First-principles data

Q: What does r²SCAN give for rock-salt VH (Fm-3m) (face: (1 1 1))?
A: The surface energy of the lowest termination of (111) is 0.90 J/m² and the work function of the lowest termination of (111) is 4.72 eV.

Task: estimate the HSE06 result for Ba2ZnO3 (C2/c).
Answer: calculated band gap 4.48 eV